Calculated properties

r2SCANh gives LaTe2 [P21/c] a theoretical band-gap energy of 0.29 eV. RS-DDH predicts that In4RbI5 [I4/m] has a theoretical band-gap energy of 2.67 eV. PBEsol+SOC gives VHf2Se4Te2 [P3m1] a theoretical band-gap energy of 0.00 eV. rSCAN predicts that Zn2Cu2LaMg [P-3m1] (on the lattice of MgLaAu2Zn2) has a theoretical band-gap energy of 0.00 eV. TASK gives PbGe [Imm2] a theoretical band-gap energy of 0.00 eV. When Sn2Au (Pbca) is measured, the band gap is 0 eV (a metal, no gap). HSE06 predicts that Sn2Au [I4/mcm] (remark: doubtful: it relaxed to a cell whose proportions differ from the given one's by over 8%) has a theoretical band-gap energy of 0.00 eV. HSE06 predicts that Hf5Ga2C3 [R-3m] (at 12 GPa) has a theoretical band-gap energy of 0.00 eV. HSEsol predicts that AlAuZr [P63/mmc] (-1.5% uniaxial strain along [11-20]) has a theoretical band-gap energy of 0.00 eV.